We ran r2SCAN+rVV10 on one Kr atom in low-density amorphous SiO2 (bottleneck of one cell, ring = 10 Si + 10 O, d(bottleneck center–nearest atom) = 2.87 Å in the unperturbed host, guest–host d_min = 3.01 Å for Kr···O) (remark: not checked against measurements; the glass is a bond-switching model) and found that its E_TS − E_gas for permeation (TS: highest point of the easiest path through the glass, gas: free-gas reference state) is 0.02 eV, its energy barrier for diffusion along the easiest path through the glass (highest point minus lowest-energy site) is 0.30 eV and its zero-point vibrational energy correction to the permeation barrier height is 0.01 eV.

When one N2 molecule in organosilicate glass (SiCOH) with two methyl groups to three Si (modelled as Si27C18O45H54) (at one cell's bottleneck, centred 1.83 Å from the nearest atom of the undisturbed glass, closest contact N to H 2.52 Å) is calculated with r2SCAN on r2SCAN+rVV10 geometries (remark: not checked against measurements; the glass is a bond-switching model; one of the path's saddles is unconfirmed, so the barrier may be too low; the top is approximate, as no saddle converged), the E_TS − E_gas for permeation (TS: highest point of the easiest path through the glass, gas: free-gas reference state) is 0.45 eV and the energy barrier for diffusion along the easiest path through the glass (highest point minus lowest-energy site) is 0.49 eV.